Calculated properties

We ran HISS on O-vacancy defect near the interface of an amorphous Al<sub>2</sub>O<sub>3</sub> film on amorphous SiO<sub>2</sub> (1.2 Å into the a-Al<sub>2</sub>O<sub>3</sub> from interface 2) (remark: one site in one model; shallow levels aren't counted; a lower structure may be missing) and found that its stable charge with the Fermi level at the VBM of amorphous Al2O3 is 2 e and its stable charge with the Fermi level at the CBM of amorphous Al2O3 is -2 e.